| formula | symmetry | system | functional | remark | result |
|---|---|---|---|---|---|
| 180° domain wall on (100) in ferroelectric orthorhombic Pca2_1 Hf0.5Zr0.5O2 with Gd substituted for Hf at the wall | - | with the tetragonal pattern reversed and the polar layers in register, cations ordered in planes that alternate along c, charge -1, defect at (0, 0, 0) of the non-polar parent's cell, one defect per 51 Å² of wall | LDA on r2SCAN+rVV10 geometries | not checked against measurements; uncorrected for its images' field, which can attract the wall | defect–domain-wall binding energy (positive = attractive) 0.168 eV; abs(E_domain 1 − E_domain 2) of the defect 0.002 eV |
| bixbyite In2O3 | Ia-3 | interstitial O, in its lowest form at each charge | DFT-r2SCAN | not checked against measurements | lowest eigenvalue of the elastic dipole tensor in charge state 0 (positive for lattice expansion) 5.6 eV; intermediate eigenvalue of the elastic dipole tensor in charge state 0 (positive for lattice expansion) 7.6 eV; elastic dipole tensor, max. principal value (q = 0, > 0 for expansion) 12.1 eV |
| amorphous In-Ga-Zn oxide (In:Ga:Zn = 5:1:3) | - | O atom (bonded to 1 In, 1 Ga and 2 Zn; 3.51 Å from the defect) at an O vacancy (charge +2; the missing O was bonded to 1 Ga and 2 Zn; nearest metals Zn at 2.4 Å, Zn at 2.5 Å, Ga at 2.7 Å, In at 2.9 Å and Ga at 3.4 Å) | HSE06 on r2SCAN geometries | such values missed their lab check; a learned potential made the glass | nuclear quadrupole coupling constant C_Q of ¹⁷O -4.19 MHz |
| gaseous Re(O)Me⁻ | - | quartet, anion of: methyloxorhenium | PBE0-D3(BJ)//ωB97X-D3(BJ) | a ground state's spin is unsure | electronic energy difference E(doublet) − E(quartet) 0.03 eV |
| CH3C on the (111) surface of platinum | - | - | optB88-vdW//rev-vdW-DF2 | the same calculation in rev-vdW-DF2 missed its lab check | formation energy referenced to gas-phase CH4 and H2 0.83 eV |
| wurtzite AlN | P63mc | In on Al's site, with the pure elements as reservoirs | DFT-HSE06 | not checked against measurements | midgap formation energy 3.75 eV; preferred defect charge q with the electron chemical potential at mid-gap 0.00 e; defect formation energy at the valence band maximum (q = 0) 3.75 eV |
| electron-induced heterolytic cleavage of gas-phase Ta(OH) into the Ta cation and the OH anion | - | - | r2SCAN-D4//ωB97X-D3(BJ) | not checked against measurements; an atom's spin-orbit lowering may be too small | thermochemical onset at 0 K 10.40 eV |
| OH-terminated amorphous HfO2 (6.7 OH nm⁻²) | - | reaction C2H5O* + H* → EtOH at a full inhibitor layer of ethanol (bound by EtOH + OH* → C2H5O* + H2O; 5.9 per nm²), in-plane cell area 1.19 nm² | transition-state theory on optB88-vdW//r2SCAN+rVV10 | r2SCAN+rVV10 missed its lab check on layers' densities and losses; one patch of a glass that a learned potential made; the loss may only thin the layer | log10 of the site-normalized net reaction rate in s⁻¹ at 150 °C, with competing channels neglected 6.9; log10 of the site-normalized net reaction rate in s⁻¹ at 250 °C, with competing channels neglected 8.9; log10 of the site-normalized net reaction rate in s⁻¹ at 350 °C, with competing channels neglected 10.0; log10 of the site-normalized net reaction rate in s⁻¹ at 450 °C, with competing channels neglected 10.6 |
| Ga2O3 in the amorphous phase | - | O atom (neighbours Ga at 1.81 Å (which has 4 O), Ga at 1.85 Å (4 O), Ga at 2.01 Å (4 O); 2.73 Å from the defect) at an O vacancy (charge +1; the missing O was bonded to 3 Ga; nearest metals Ga at 1.7 Å, Ga at 1.9 Å, Ga at 2.5 Å, Ga at 3.0 Å and Ga at 3.5 Å) | HSE06 on r2SCAN geometries | not checked against measurements; a learned potential made the glass; this form is never the stable one in HSE06 | ¹⁷O Fermi contact term -37.9 MHz; principal ¹⁷O HFCC (smallest in magnitude) -27.2 MHz; principal ¹⁷O HFCC (middle in magnitude) -27.3 MHz; principal ¹⁷O hyperfine coupling constant of largest magnitude -59.2 MHz |
| AlN with dual cation substitution by Mg (25%) and Hf (25%) in the layered-hexagonal (h-BN-type) phase, layers held planar | - | fully relaxed, single Al24Mg12Hf12N48 SQS | r2SCAN+rVV10 | - | average volume per cation 22.70 Å3; axial ratio c/a 1.243 |
| gas-phase dissociative ionization e⁻ + NEt2 → CH3CH2NCH2 + CH3⁺ + 2 e⁻ | - | parent molecule: diethylaminyl radical | PBE0-D3(BJ)//ωB97X-D3(BJ) | not checked against measurements | thermochemical onset at 0 K 11.17 eV |
| iridium (Ir) | #225 | indium on the iridium sublattice at the γus configuration for (111) slip by 1/6[11-2] | DFT-r2SCAN | - | Bader charge of In at the site nearest the fault plane 1.01 e; nearest-neighbour distance of In at the site closest to the fault plane 2.721 angstrom; net atomic charge of In from Bader analysis, far from the fault 1.03 e; shortest bond length of In in the bulk-like region away from the fault 2.758 angstrom; relaxation volume far from the fault 4.6 Å3 |